Task: estimate the r2SCAN+rVV10 result for the reaction Si-O + HF → Si-F + H-O of one molecule with one Si-O bond in amorphous Si<sub>2</sub>N<sub>2</sub>O network (attack at the Si of one SiO1N3 unit, 1.64 Å bond taken as typical, leaving O shared by 2 Si with a bridging angle of 114°) (remark: this method missed its lab check on reaction energies; a learned potential made the glass; the attacked bond doesn't fully break).
Answer: ΔG of reaction at 25 °C, 1 bar per gas 1.69 eV, ΔG of reaction at 400 °C, 1 bar per gas 2.29 eV and ΔG of reaction at 900 °C, 1 bar per gas 3.06 eV

Q: What does r2SCAN+rVV10 give for the reaction Ge-O + HF → Ge-F + H-O of one molecule with one Ge-O bond in amorphous GeO2 (at one 1.76 Å bond picked for a low transition state, with the attacked Ge bonded to 4 O, and the leaving O to 2 Ge at an angle of 110° to the bond) (remark: this method missed its lab check on reaction energies; a learned potential made the glass; the attacked bond doesn't fully break)?
A: The ΔG of reaction at 25 °C, 1 bar per gas is -0.17 eV, the ΔG of reaction at 400 °C, 1 bar per gas is 0.39 eV and the ΔG of reaction at 900 °C, 1 bar per gas is 1.10 eV.

Q: What does r2SCAN+rVV10 give for the reaction Si-CH3 + H2O → Si-OH + CH4 of one molecule with one Si-CH3 bond in hydrogenated a-SiC containing 42 atom % H (Si<sub>40</sub>C<sub>44</sub>H<sub>60</sub> supercell) (at one 1.88 Å bond picked for a low transition state, with the attacked Si bonded to 2 C and 2 Si, and the leaving C to 3 H and 1 Si at angles of 108°, 109° and 114° to the bond) (remark: this method missed its lab check on reaction energies; the glass is a bond-switching model)?
A: The Gibbs free energy of reaction at 25 °C with the byproduct released to the gas phase and each gas at 1 bar is -1.25 eV, the Gibbs free energy of reaction at 400 °C with the byproduct released to the gas phase and each gas at 1 bar is -1.21 eV and the Gibbs free energy of reaction at 900 °C with the byproduct released to the gas phase and each gas at 1 bar is -1.14 eV.

Task: estimate the r2SCAN+rVV10 result for the reaction Si-N + H2O → Si-OH + H-N of one molecule with one Si-N bond in silicon-rich amorphous SiN:H network in which H makes up 13% of the atoms (Si<sub>52</sub>N<sub>56</sub>H<sub>16</sub> cell) (one representative 1.75 Å bond, attacked Si coordinated by 1 H and 3 N, leaving N by 3 Si at 108° and 125° to that bond) (remark: this method missed its lab check on reaction energies; the glass is a bond-switching model; the attacked bond doesn't fully break).
Answer: ΔG of reaction at 25 °C, 1 bar per gas 1.50 eV, ΔG of reaction at 400 °C, 1 bar per gas 2.14 eV and ΔG of reaction at 900 °C, 1 bar per gas 2.95 eV

Q: What does r2SCAN+rVV10 give for the reaction Si-O + HCl → Si-Cl + H-O of one molecule with one Si-O bond in carbon-doped oxide (SiCOH) with two CH3 for every three Si (amorphous Si<sub>27</sub>C<sub>18</sub>O<sub>45</sub>H<sub>54</sub> model) (at one Si–O–Si linkage of 140°, 1.63 Å breaking bond selected for a low-energy saddle point, target Si bonded to 3 O and 1 C, leaving O to 2 Si) (remark: this method missed its lab check on reaction energies; the glass is a bond-switching model)?
A: The ΔG of reaction at 25 °C, 1 bar per gas is 0.31 eV, the ΔG of reaction at 400 °C, 1 bar per gas is 0.85 eV and the ΔG of reaction at 900 °C, 1 bar per gas is 1.54 eV.

Task: estimate the r2SCAN+rVV10 result for the reaction Ti-O + H2O → Ti-OH + H-O of one molecule with one Ti-O bond in amorphous TiSi2O6 (at one 1.8 Å bond picked as typical, with the attacked Ti bonded to 5 O, and the leaving O to 1 Si and 1 Ti at an angle of 123° to the bond) (remark: this method missed its lab check on reaction energies; a learned potential made the glass; other bonds change too; the search is unsure in glasses with a metal; the attacked bond doesn't fully break).
Answer: ΔG of reaction at 25 °C, 1 bar per gas 0.42 eV, ΔG of reaction at 400 °C, 1 bar per gas 1.06 eV and ΔG of reaction at 900 °C, 1 bar per gas 1.88 eV

Task: estimate the r2SCAN+rVV10 result for the reaction Si-H + H2O → Si-OH + H2 of one molecule with one Si-H bond in hydrogenated a-SiCN containing 39 atom % H (Si<sub>36</sub>N<sub>22</sub>C<sub>28</sub>H<sub>54</sub> supercell) (for one typical Si–H bond of length 1.49 Å, with Si bound to 1 H and 3 C and the departing H bound to 1 Si) (remark: this method missed its lab check on reaction energies; the glass is a bond-switching model).
Answer: Gibbs free energy of reaction at 25 °C with the byproduct released to the gas phase and each gas at 1 bar -1.06 eV, Gibbs free energy of reaction at 400 °C with the byproduct released to the gas phase and each gas at 1 bar -0.96 eV and Gibbs free energy of reaction at 900 °C with the byproduct released to the gas phase and each gas at 1 bar -0.87 eV

Q: What does r2SCAN+rVV10 give for the reaction Ge-S + HF → Ge-F + H-S of one molecule with one Ge-S bond in amorphous GeS<sub>2</sub> network (one representative site, d(Ge–S) = 2.27 Å, ∠Ge–S–Ge = 82°, attacked Ge bound to 4 S, leaving S to 2 Ge) (remark: this method missed its lab check on reaction energies; a learned potential made the glass)?
A: The ΔG of reaction at 25 °C, 1 bar per gas is 0.16 eV, the ΔG of reaction at 400 °C, 1 bar per gas is 0.68 eV and the ΔG of reaction at 900 °C, 1 bar per gas is 1.33 eV.

Q: What does r2SCAN+rVV10 give for the reaction P-O + NH3 → P-NH2 + H-O of one molecule with one P-O bond in borophosphosilicate glass with three B and two P to 14 Si (modelled as Si28B6P4O75) (at one 1.58 Å bond picked for a low transition state and for a low product, with the attacked P bonded to 4 O, and the leaving O to 1 P and 1 Si at an angle of 122° to the bond) (remark: this method missed its lab check on reaction energies; the glass is a bond-switching model; other bonds change too)?
A: The ΔG of reaction at 25 °C, 1 bar per gas is -0.14 eV, the ΔG of reaction at 400 °C, 1 bar per gas is 0.46 eV and the ΔG of reaction at 900 °C, 1 bar per gas is 1.21 eV.

Task: estimate the r2SCAN+rVV10 result for the reaction Si-C + H2O → Si-OH + H-C of one molecule with one Si-C bond in CH<sub>2</sub>-bridged OSG (SiCOH) with CH<sub>2</sub> at 25% of the bridging sites (modeled as Si<sub>32</sub>C<sub>16</sub>O<sub>48</sub>H<sub>32</sub>) (one bond chosen for a low TS, 1.86 Å long, coordination 3 O + 1 C at the attacked Si and 2 H + 2 Si at the leaving C, angles to the bond at that C 110°, 110°, 112°) (remark: this method missed its lab check on reaction energies; the glass is a bond-switching model).
Answer: ΔG of reaction at 25 °C, 1 bar per gas -0.39 eV, ΔG of reaction at 400 °C, 1 bar per gas 0.19 eV and ΔG of reaction at 900 °C, 1 bar per gas 0.92 eV

Q: What does r2SCAN+rVV10 give for the reaction Si-O + H2 → Si-H + H-O of one molecule with one Si-O bond in a-SiOC (9 at.% C, H-free, Si<sub>42</sub>C<sub>10</sub>O<sub>64</sub> supercell) (at one Si–O–Si linkage of 125°, 1.7 Å breaking bond selected for a low-energy saddle point, target Si bonded to 3 O and 1 C, leaving O to 2 Si) (remark: this method missed its lab check on reaction energies; the glass is a bond-switching model)?
A: The ΔG of reaction at 25 °C, 1 bar per gas is 0.18 eV, the ΔG of reaction at 400 °C, 1 bar per gas is 0.66 eV and the ΔG of reaction at 900 °C, 1 bar per gas is 1.30 eV.

Task: estimate the r2SCAN+rVV10 result for the reaction P=O + H2O → P(OH)-OH of one molecule with one P=O bond in phosphosilicate glass (PSG) with P:Si = 1:8 (Si<sub>32</sub>P<sub>4</sub>O<sub>74</sub> model) (at one typical double bond, 1.45 Å long, between O bonded to 1 P in all and the attacked P, whose O ligands lie at 1.45, 1.57, 1.57 and 1.58 Å) (remark: this method missed its lab check on reaction energies; the glass is a bond-switching model).
Answer: ΔG of reaction at 25 °C, 1 bar per gas 0.92 eV, ΔG of reaction at 400 °C, 1 bar per gas 1.52 eV and ΔG of reaction at 900 °C, 1 bar per gas 2.29 eV

Task: estimate the r2SCAN+rVV10 result for the reaction Si-F + H2O → Si-OH + HF of one molecule with one Si-F bond in fluorine-doped silicate glass (SiOF) with 7 at% F (Si<sub>36</sub>F<sub>8</sub>O<sub>68</sub> supercell) (at one 1.59 Å Si–F bond selected for a low transition-state energy, attacked Si coordinated by 1 F and 3 O, leaving F by 1 Si) (remark: this method missed its lab check on reaction energies; the glass is a bond-switching model).
Answer: Gibbs free energy of reaction at 25 °C with the byproduct released to the gas phase and each gas at 1 bar 0.32 eV, Gibbs free energy of reaction at 400 °C with the byproduct released to the gas phase and each gas at 1 bar 0.36 eV and Gibbs free energy of reaction at 900 °C with the byproduct released to the gas phase and each gas at 1 bar 0.40 eV

Q: What does r2SCAN+rVV10 give for the reaction Zr-O + NH3 → Zr-NH2 + H-O of one molecule with one Zr-O bond in amorphous ZrO<sub>2</sub> network (for cleavage of one 2.02 Å bond selected for a low transition-state energy, where the attacked Zr has 6 O neighbors and the departing O has 3 Zr neighbors, with angles of 130° and 132° to the bond at that O) (remark: this method missed its lab check on reaction energies; a learned potential made the glass; other bonds change too; the search is unsure in glasses with a metal; the attacked bond doesn't fully break)?
A: The ΔG of reaction at 25 °C, 1 bar per gas is 0.89 eV, the ΔG of reaction at 400 °C, 1 bar per gas is 1.52 eV and the ΔG of reaction at 900 °C, 1 bar per gas is 2.33 eV.

Task: estimate the r2SCAN+rVV10 result for the reaction Al-N + NH3 → Al-NH2 + H-N of one molecule with one Al-N bond in amorphous AlN network (for a single typical 1.84 Å bond, target Al 4-fold coordinated by N, leaving N 4-fold by Al at 85°, 126° and 129° to the bond) (remark: this method missed its lab check on reaction energies; a learned potential made the glass; other bonds change too; the search is unsure in glasses with a metal; the attacked bond doesn't fully break; includes a lasting rearrangement of the glass).
Answer: ΔG of reaction at 25 °C, 1 bar per gas 2.52 eV, ΔG of reaction at 400 °C, 1 bar per gas 3.19 eV and ΔG of reaction at 900 °C, 1 bar per gas 4.03 eV

Q: What does r2SCAN+rVV10 give for the reaction Si-N + HF → Si-F + H-N of one molecule with one Si-N bond in amorphous Si<sub>3</sub>N<sub>4</sub> network (for one representative 1.74 Å Si–N bond, attacked Si coordinated by 4 N, leaving N by 3 Si, at 109° and 130° to the breaking bond) (remark: this method missed its lab check on reaction energies; a learned potential made the glass; the molecule splits at another bond first; the attacked bond doesn't fully break)?
A: The ΔG of reaction at 25 °C, 1 bar per gas is 0.76 eV, the ΔG of reaction at 400 °C, 1 bar per gas is 1.37 eV and the ΔG of reaction at 900 °C, 1 bar per gas is 2.16 eV.

Q: What does r2SCAN+rVV10 give for the reaction Si-O + H2O → Si-OH + H-O of one molecule with one Si-O bond in amorphous Zn2SiO4 (at one 1.62 Å bond picked as typical, with the attacked Si bonded to 4 O, and the leaving O to 1 Si and 2 Zn at angles of 120° and 141° to the bond) (remark: this method missed its lab check on reaction energies; a learned potential made the glass; other bonds change too; the search is unsure in glasses with a metal; the attacked bond doesn't fully break)?
A: The ΔG of reaction at 25 °C, 1 bar per gas is 0.82 eV, the ΔG of reaction at 400 °C, 1 bar per gas is 1.46 eV and the ΔG of reaction at 900 °C, 1 bar per gas is 2.28 eV.

Q: What does r2SCAN+rVV10 give for the reaction Al-N + H2O → Al-OH + H-N of one molecule with one Al-N bond in amorphous Al<sub>3</sub>O<sub>3</sub>N network (scission of one typical 1.89 Å bond, first shell of attacked Al: 2 O + 2 N, of departing N: 4 Al, Al–N–Al angles involving this bond 95°, 105° and 127°) (remark: this method missed its lab check on reaction energies; a learned potential made the glass; other bonds change too; the search is unsure in glasses with a metal; the molecule falls apart with no barrier; the attacked bond doesn't fully break)?
A: The ΔG of reaction at 25 °C, 1 bar per gas is 1.08 eV, the ΔG of reaction at 400 °C, 1 bar per gas is 1.75 eV and the ΔG of reaction at 900 °C, 1 bar per gas is 2.60 eV.

Q: What does r2SCAN+rVV10 give for the reaction Si-O + HCl → Si-Cl + H-O of one molecule with one Si-O bond in amorphous SiO<sub>2</sub> containing one OH for every six silicon atoms (simulated as Si<sub>36</sub>O<sub>75</sub>H<sub>6</sub>) (one representative site, d(Si–O) = 1.59 Å, ∠Si–O–Si = 172°, attacked Si bound to 4 O, leaving O to 2 Si) (remark: this method missed its lab check on reaction energies; the glass is a bond-switching model; the attacked bond doesn't fully break)?
A: The ΔG of reaction at 25 °C, 1 bar per gas is 1.67 eV, the ΔG of reaction at 400 °C, 1 bar per gas is 2.27 eV and the ΔG of reaction at 900 °C, 1 bar per gas is 3.04 eV.

Q: What does r2SCAN+rVV10 give for the reaction Si-O + H2 → Si-H + H-O of one molecule with one Si-O bond in amorphous organosilicate dielectric (SiCOH) averaging 0.33 methyl groups per silicon atom (simulated as Si<sub>30</sub>C<sub>10</sub>O<sub>55</sub>H<sub>30</sub>) (one representative site, d(Si–O) = 1.61 Å, ∠Si–O–Si = 132°, attacked Si bound to 4 O, leaving O to 2 Si) (remark: this method missed its lab check on reaction energies; the glass is a bond-switching model)?
A: The ΔG of reaction at 25 °C, 1 bar per gas is 2.13 eV, the ΔG of reaction at 400 °C, 1 bar per gas is 2.60 eV and the ΔG of reaction at 900 °C, 1 bar per gas is 3.23 eV.

Q: What does r2SCAN+rVV10 give for the reaction Si-C + H2O → Si-OH + H-C of one molecule with one Si-C bond in amorphous SiOCN with 11% H (modelled as Si40O40N18C10H14) (at one 1.88 Å bond picked as typical, with the attacked Si bonded to 2 O, 1 N and 1 C, and the leaving C to 2 H and 2 Si at angles of 106°, 106° and 129° to the bond) (remark: this method missed its lab check on reaction energies; the glass is a bond-switching model)?
A: The ΔG of reaction at 25 °C, 1 bar per gas is 0.69 eV, the ΔG of reaction at 400 °C, 1 bar per gas is 1.34 eV and the ΔG of reaction at 900 °C, 1 bar per gas is 2.17 eV.

Q: What does r2SCAN+rVV10 give for the reaction Al-O + NH3 → Al-NH2 + H-O of one molecule with one Al-O bond in amorphous Zr<sub>2</sub>Al<sub>2</sub>O<sub>7</sub> network (for cleavage of one 1.79 Å bond chosen for its low final-state energy, with attack on Al bound to 4 O and the leaving O bridging 2 Al and 1 Zr at 112° and 135° to the cleaved bond) (remark: this method missed its lab check on reaction energies; a learned potential made the glass; other bonds change too; the search is unsure in glasses with a metal; the attacked bond doesn't fully break)?
A: The ΔG of reaction at 25 °C, 1 bar per gas is 0.76 eV, the ΔG of reaction at 400 °C, 1 bar per gas is 1.43 eV and the ΔG of reaction at 900 °C, 1 bar per gas is 2.30 eV.

Task: estimate the r2SCAN+rVV10 result for the reaction Si-O + NH3 → Si-NH2 + H-O of one molecule with one Si-O bond in amorphous Al2SiO5 (at one 1.61 Å bond picked for a low transition state, with the attacked Si bonded to 4 O, and the leaving O to 1 Si and 1 Al at an angle of 122° to the bond) (remark: this method missed its lab check on reaction energies; a learned potential made the glass; other bonds change too; the search is unsure in glasses with a metal; the attacked bond doesn't fully break).
Answer: ΔG of reaction at 25 °C, 1 bar per gas 0.93 eV, ΔG of reaction at 400 °C, 1 bar per gas 1.59 eV and ΔG of reaction at 900 °C, 1 bar per gas 2.43 eV

Task: estimate the r2SCAN+rVV10 result for the reaction Si-N + HF → Si-F + H-N of one molecule with one Si-N bond in amorphous Hf2Si2O5N2 (at one 1.78 Å bond picked for a low transition state and for a low product, with the attacked Si bonded to 3 O and 1 N, and the leaving N to 3 Si at angles of 116° and 120° to the bond) (remark: this method missed its lab check on reaction energies; a learned potential made the glass; the search is unsure in glasses with a metal; the molecule splits at another bond first).
Answer: ΔG of reaction at 25 °C, 1 bar per gas -2.06 eV, ΔG of reaction at 400 °C, 1 bar per gas -1.47 eV and ΔG of reaction at 900 °C, 1 bar per gas -0.71 eV